alpha-quartz SiO2 [P3221], Zr on Si's site next to interstitial F, charge -1, atom: O with 1 Si at 1.58 Å and 1 Zr at 1.99 Å, 2.0 Å from the defect
functional: r²SCAN
ground-state partial charge on oxygen from Bader analysis: -1.46 e
change in O Bader charge relative to the perfect crystal: 0.16 e